Simulation summary

Q: What does RPBE give for the (100) surface of SnO2 (P42/nmc) (10.8 Å film)?
A: The electron affinity is 6.1 eV.
Experimentally, SnO2 (P42/mnm) has an electron affinity of 4.8 eV.

Task: estimate the revTPSS result for a two-dimensional crystal of molybdenum(IV) telluride.
Answer: electron affinity 3.9 eV

Q: What does HSE06 hybrid DFT give for the (010) surface plane of orthorhombic caesium lead bromide (Pnma, orthorhombic) (4.5-Å-thick slab)?
A: The electron affinity is 2.3 eV.

Q: What does DFT-LDA give for the (11-20) surface plane of rhombohedral Ga4AlN3P2 (R3m, rhombohedral) (5.1-Å-thick slab)?
A: The electron affinity is 4.5 eV.

Task: estimate the rSCAN result for the (11-20) surface plane of trigonal ordered Hg0.5Zn0.5S0.5Se0.5 (P3m1, trigonal) (10.1-Å-thick slab).
Answer: electron affinity 4.5 eV

Task: estimate the DFT-LDA result for the (0001) surface plane of rhombohedral yttrium sesquioxide (R-3c, rhombohedral) (10.0-Å-thick slab).
Answer: electron affinity 1.4 eV
In the lab, Y2O3 (Ia-3) shows an electron affinity of 1.84 eV.

Task: estimate the DFT-LDA result for the (110) surface plane of monoclinic elemental silicon (C2/m, monoclinic) (hydrogen-terminated film, 6.5 Å thick).
Answer: electron affinity 3.1 eV

Task: estimate the HSE06@PBE result for the (11-20) surface plane of monoclinic ordered Ga0.8Al0.2As (Cm, monoclinic) (6.0-Å-thick slab).
Answer: electron affinity 4.6 eV